DFT results

LaAl2SiSn in P3m1
functional: DFT-PBEsol
remark: without LO-TO splitting
ω_max(Γ): 351 1/cm

tetragonal PbZnTe2 in P-4m2, #115
functional: LAK
hole eff. mass (directional harmonic avg.): 0.519 m_0